Computed values

Q: What does SCAN give for YSc2Rh3 (P4/mmm, no. 123)?
A: The volume is 17 Å³ per atom.

Task: estimate the PBEsol result for Zr2RuIn (P4/mmm, no. 123).
Answer: bulk modulus 127 GPa

Task: estimate the HSE12 result for TiAgSn (P6_3/mmc, no. 194).
Answer: calculated band gap 0.0 eV

Q: What does LDA (VWN) give for RuN2 (Pnnm, no. 58)?
A: The density of states within about 0.2 eV of the Fermi level is 0.429 states/eV per atom.

Task: estimate the HSE06 result for MgZn2S3 (I-4m2, no. 119) (+0.75% shear strain between [001] and [110]).
Answer: calculated band gap 3.7 eV

Q: What does HSE06 give for AgIn2 (Fm-3m, no. 225)?
A: The formation energy is 0.0 eV per atom.

Task: estimate the SevenNet-0 (machine-learned potential) result for Mn2Ge (P6_3/mmc, no. 194) (-0.5% biaxial strain in the (0001) plane).
Answer: lowest optical phonon at the zone centre (negative if imaginary) -109.0 cm⁻¹

Q: What does MACE-MPA-0 (machine-learned potential) give for HfZrAsP (P-6m2, no. 187)?
A: The lowest optical phonon at the zone centre (negative if imaginary) is 76.01 cm⁻¹.